Computed values

Crystal; Symmetry; Functional; Remark; Alloy formation enthalpy from the Fm-3m parent compounds AgBr and AgI [meV/atom]
ordered AgI0.25Br0.75; Pm-3m; WC; doubtful: it includes the strain energy of another functional's geometry; 4.265